DFT results

amorphous-phase InGaZnO4, Zn atom (bonded to 4 O; 2.23 Å from the defect) at interstitial H (charge -1; as a hydroxyl; nearest metals Zn at 2.2 Å, Ga at 2.2 Å, Ga at 2.6 Å, Zn at 2.8 Å and In at 3.1 Å) by DFT (r2SCAN) (remark: not checked against measurements; a learned potential made the glass; metals trap two of the electrons, and in HSE06 such forms are almost never as stable as charge +1; includes a lasting rearrangement of the glass; without the cell's charged background, about 0.2 eV higher per unit of positive charge; with the core hole its sign may differ) => initial-state Zn 1s binding-energy shift (relative to its element's mean in the defect-free film) 0.01 eV, initial-state Zn 1s binding-energy shift (relative to the same atom without the defect) -0.43 eV